Calculated properties

r2SCAN run on Gd1 Si1, (010) thin film, thickness of about 8 Å, with substitution of the outermost Gd by Ti finished: total magnetic moment per atom = 2.2 Bohr magnetons per atom
TASK run on SmPtSi (I41md) finished: total magnetic moment per atom = 1.9 Bohr magnetons per atom
BEEF-vdW run on TaMnPt2 (I4/mmm), (100) surface, 3.9 Å film finished: total magnetic moment per atom = 1.0 Bohr magnetons per atom
HSE06 run on RuPtNi2Al2, (110) film, about 8 Å thick, with Cu for the outermost Al finished: total magnetic moment per atom = 0.4 Bohr magnetons per atom